First-principles data

BaSr3O3 in No. 160 was studied in vdW-DF-C09, where its mixing energy relative to Ba4O3 and Sr4O3 in the P-43m structure equals 6.087 meV/atom.